## the gas-phase protolysis MoO2F2 + HCl → MoO2ClF + HF
ωB97M-V//ωB97X-D3(BJ) results
Eckart transmission coefficient for the highest-energy transition state at 100 °C: 1.2
Eckart transmission coefficient for the highest-energy transition state at 200 °C: 1.1
Eckart transmission coefficient for the highest-energy transition state at 300 °C: 1.1
Eckart transmission coefficient for the highest-energy transition state at 400 °C: 1.1

## the gas-phase abstraction AlH(CH3)2 + Cl → AlH(CH2)(CH3) + HCl
ωB97M-V//ωB97X-D3(BJ) results
Eckart transmission coefficient for the highest-energy transition state at 100 °C: 1
Eckart transmission coefficient for the highest-energy transition state at 200 °C: 1
Eckart transmission coefficient for the highest-energy transition state at 300 °C: 1
Eckart transmission coefficient for the highest-energy transition state at 400 °C: 1

## gas-phase reaction WCl5 + Si(OH)2(OSiH3)2 → W(OSi(OH)(OSiH3)2)Cl4 + HCl, second reactant: a molecular model of a geminal silanol; surface modeled: silica
ωB97M-V//ωB97X-D3(BJ) results
Eckart transmission coefficient for the highest-energy transition state at 100 °C: 1
Eckart transmission coefficient for the highest-energy transition state at 200 °C: 1
Eckart transmission coefficient for the highest-energy transition state at 300 °C: 1
Eckart transmission coefficient for the highest-energy transition state at 400 °C: 1

## gas-phase abstraction reaction of H atoms with SiHF₃ to give SiF₃ and H₂
ωB97M-V//ωB97X-D3(BJ) results
Eckart transmission coefficient for the highest-energy transition state at 100 °C: 3.4
Eckart transmission coefficient for the highest-energy transition state at 200 °C: 2.1
Eckart transmission coefficient for the highest-energy transition state at 300 °C: 1.7
Eckart transmission coefficient for the highest-energy transition state at 400 °C: 1.5

## gas-phase reaction HfI4 + cyclo[NHSiH2NHSiH2] → Hf(cyclo[NSiH2NHSiH2])I3 + HI, second reactant: a molecular model of a silazane ring of two Si; surface modeled: silicon nitride
ωB97M-V//ωB97X-D3(BJ) results
Eckart transmission coefficient for the highest-energy transition state at 100 °C: 1.1
Eckart transmission coefficient for the highest-energy transition state at 200 °C: 1
Eckart transmission coefficient for the highest-energy transition state at 300 °C: 1
Eckart transmission coefficient for the highest-energy transition state at 400 °C: 1

## gas-phase HCl activation by IrCl(CO)₂ through oxidative addition to yield IrHCl₂(CO)₂
ωB97M-V//ωB97X-D3(BJ) results
Eckart transmission coefficient for the highest-energy transition state at 100 °C: 1
Eckart transmission coefficient for the highest-energy transition state at 200 °C: 1
Eckart transmission coefficient for the highest-energy transition state at 300 °C: 1
Eckart transmission coefficient for the highest-energy transition state at 400 °C: 1

## the gas-phase protolysis Ni(CH2CHCH2)Cp + HCOOH → Ni(CH2CHCH2)(HCOO) + CpH
ωB97M-V//ωB97X-D3(BJ) results
Eckart transmission coefficient for the highest-energy transition state at 100 °C: 4.5
Eckart transmission coefficient for the highest-energy transition state at 200 °C: 2.5
Eckart transmission coefficient for the highest-energy transition state at 300 °C: 1.8
Eckart transmission coefficient for the highest-energy transition state at 400 °C: 1.6

## gas-phase silyl group transfer between SiH₂I₂ and Si₂H₆ producing SiH₃SiHI₂ and SiH₄
ωB97M-V//ωB97X-D3(BJ) results
Eckart transmission coefficient for the highest-energy transition state at 100 °C: 1
Eckart transmission coefficient for the highest-energy transition state at 200 °C: 1
Eckart transmission coefficient for the highest-energy transition state at 300 °C: 1
Eckart transmission coefficient for the highest-energy transition state at 400 °C: 1

## gas-phase oxidative addition MoCp2 + SiH2Cl2 → MoH(SiHCl2)Cp2
ωB97M-V//ωB97X-D3(BJ) results
Eckart tunneling correction factor at 100 °C for the highest transition state on the triplet path: 1
Eckart tunneling correction factor at 200 °C for the highest transition state on the triplet path: 1
Eckart tunneling correction factor at 300 °C for the highest transition state on the triplet path: 1
Eckart tunneling correction factor at 400 °C for the highest transition state on the triplet path: 1

## protolytic cleavage of a ligand from NbF₅ by (CH₃)₂NNH₂ yielding Nb(CH₃N(CH₃)NH)F₄ and HF in the gas phase
ωB97M-V//ωB97X-D3(BJ) results
Eckart transmission coefficient for the highest-energy transition state at 100 °C: 1
Eckart transmission coefficient for the highest-energy transition state at 200 °C: 1
Eckart transmission coefficient for the highest-energy transition state at 300 °C: 1
Eckart transmission coefficient for the highest-energy transition state at 400 °C: 1

## gas-phase reaction CH3C(O)OH + Si(NH2)(OSiH3)3 → NH3 + Si(OSiH3)3(OC(O)(CH3)), second reactant: a molecular model of an amino group on oxide; surface modeled: silicon oxynitride
ωB97M-V//ωB97X-D3(BJ) results
Eckart transmission coefficient for the highest-energy transition state at 100 °C: 1
Eckart transmission coefficient for the highest-energy transition state at 200 °C: 1
Eckart transmission coefficient for the highest-energy transition state at 300 °C: 1
Eckart transmission coefficient for the highest-energy transition state at 400 °C: 1

## gas-phase protolysis Pt(MeCp)(CH3)3 + CH3OH → Pt(CH3O)(CH3)3 + MeCpH, MeCpH: 1-methylcyclopentadiene
ωB97M-V//ωB97X-D3(BJ) results
Eckart transmission coefficient for the highest-energy transition state at 100 °C: 1
Eckart transmission coefficient for the highest-energy transition state at 200 °C: 1
Eckart transmission coefficient for the highest-energy transition state at 300 °C: 1
Eckart transmission coefficient for the highest-energy transition state at 400 °C: 1

## reaction of SiH₂Cl₂ with CH₃OH to form SiH₂ClOCH₃ and HCl in the gas phase
ωB97M-V//ωB97X-D3(BJ) results
Eckart transmission coefficient for the highest-energy transition state at 100 °C: 1
Eckart transmission coefficient for the highest-energy transition state at 200 °C: 1
Eckart transmission coefficient for the highest-energy transition state at 300 °C: 1
Eckart transmission coefficient for the highest-energy transition state at 400 °C: 1

## the gas-phase silylation RhCl(PF3)2 + Si2H6 → Rh(SiH3)(PF3)2 + SiH3Cl
ωB97M-V//ωB97X-D3(BJ) results
Eckart transmission coefficient for the highest-energy transition state at 100 °C: 1
Eckart transmission coefficient for the highest-energy transition state at 200 °C: 1
Eckart transmission coefficient for the highest-energy transition state at 300 °C: 1
Eckart transmission coefficient for the highest-energy transition state at 400 °C: 1

## reaction of HfCl₄ with HI to form HfCl₃I and HCl in the gas phase
ωB97M-V//ωB97X-D3(BJ) results
Eckart transmission coefficient for the highest-energy transition state at 100 °C: 1.1
Eckart transmission coefficient for the highest-energy transition state at 200 °C: 1.1
Eckart transmission coefficient for the highest-energy transition state at 300 °C: 1.1
Eckart transmission coefficient for the highest-energy transition state at 400 °C: 1

## gas-phase reaction Ru(EtCp)(dmpd) + C6H5OH → Ru(OC6H5)(EtCp) + Hdmpd, second reactant: a molecular model of a phenolic hydroxyl; surface modeled: an oxidised carbon mask, or a resist; Hdmpd: 2,4-dimethyl-1,3-pentadiene, dmpd: 2,4-dimethylpentadienyl
ωB97M-V//ωB97X-D3(BJ) results
Eckart transmission coefficient for the highest-energy transition state at 100 °C: 1
Eckart transmission coefficient for the highest-energy transition state at 200 °C: 1
Eckart transmission coefficient for the highest-energy transition state at 300 °C: 1
Eckart transmission coefficient for the highest-energy transition state at 400 °C: 1

## gas-phase silyl group transfer between SiCl(CH₃)₃ and SiH₄ producing CH₃SiCl(CH₃)SiH₃ and CH₄
ωB97M-V//ωB97X-D3(BJ) results
Eckart transmission coefficient for the highest-energy transition state at 100 °C: 4.6
Eckart transmission coefficient for the highest-energy transition state at 200 °C: 2.3
Eckart transmission coefficient for the highest-energy transition state at 300 °C: 1.7
Eckart transmission coefficient for the highest-energy transition state at 400 °C: 1.5

## Ir(acac)(CO) + H₂O → IrH(acac)(OH)(CO) (gas-phase oxidative addition), acac: acetylacetonate
ωB97M-V//ωB97X-D3(BJ) results
Eckart transmission coefficient for the highest-energy transition state at 100 °C: 1
Eckart transmission coefficient for the highest-energy transition state at 200 °C: 1
Eckart transmission coefficient for the highest-energy transition state at 300 °C: 1
Eckart transmission coefficient for the highest-energy transition state at 400 °C: 1

## gas-phase ligand exchange Rh(C2H4)2Cp + AlH3 → RhH(C2H4)2 + AlH2Cp
ωB97M-V//ωB97X-D3(BJ) results
Eckart transmission coefficient for the highest-energy transition state at 100 °C: 1
Eckart transmission coefficient for the highest-energy transition state at 200 °C: 1
Eckart transmission coefficient for the highest-energy transition state at 300 °C: 1
Eckart transmission coefficient for the highest-energy transition state at 400 °C: 1

## gas-phase reaction MoO2Br2 + Si(OH)(NH2)3 → MoO2(OSi(NH2)3)Br + HBr, second reactant: a molecular model of a silanol on nitride; surface modeled: silicon nitride
ωB97M-V//ωB97X-D3(BJ) results
remark: another of the model's groups binds in the highest saddle, which may lie too low
Eckart transmission coefficient for the highest-energy transition state at 100 °C: 1
Eckart transmission coefficient for the highest-energy transition state at 200 °C: 1
Eckart transmission coefficient for the highest-energy transition state at 300 °C: 1
Eckart transmission coefficient for the highest-energy transition state at 400 °C: 1

## the gas-phase oxidative addition Ir(CH2CHCH2)(CO)3 + H2O → IrH(CH2CHCH2)(OH)(CO)3
ωB97M-V//ωB97X-D3(BJ) results
Eckart transmission coefficient for the highest-energy transition state at 100 °C: 5.2
Eckart transmission coefficient for the highest-energy transition state at 200 °C: 2.5
Eckart transmission coefficient for the highest-energy transition state at 300 °C: 1.8
Eckart transmission coefficient for the highest-energy transition state at 400 °C: 1.5

## gas-phase reaction Hf(CH3)2Cp2 + SiH(OSiH3)3 → HfH(CH3)2Cp + Si(OSiH3)3(cyclo[CHCHCHCHCH]), second reactant: a molecular model of a hydride; surface modeled: silica
ωB97M-V//ωB97X-D3(BJ) results
remark: another of the model's groups binds in the highest saddle, which may lie too low
Eckart transmission coefficient for the highest-energy transition state at 100 °C: 1
Eckart transmission coefficient for the highest-energy transition state at 200 °C: 1
Eckart transmission coefficient for the highest-energy transition state at 300 °C: 1
Eckart transmission coefficient for the highest-energy transition state at 400 °C: 1

## the gas-phase protolysis BCl3 + NH3 → BCl2NH2 + HCl
ωB97M-V//ωB97X-D3(BJ) results
Eckart transmission coefficient for the highest-energy transition state at 100 °C: 1.9
Eckart transmission coefficient for the highest-energy transition state at 200 °C: 1.5
Eckart transmission coefficient for the highest-energy transition state at 300 °C: 1.3
Eckart transmission coefficient for the highest-energy transition state at 400 °C: 1.2

## gas-phase silyl group transfer between MoO₂Cl₂ and Si₂Cl₆ producing MoO₂(SiCl₃)Cl and SiCl₄
ωB97M-V//ωB97X-D3(BJ) results
Eckart transmission coefficient for the highest-energy transition state at 100 °C: 1
Eckart transmission coefficient for the highest-energy transition state at 200 °C: 1
Eckart transmission coefficient for the highest-energy transition state at 300 °C: 1
Eckart transmission coefficient for the highest-energy transition state at 400 °C: 1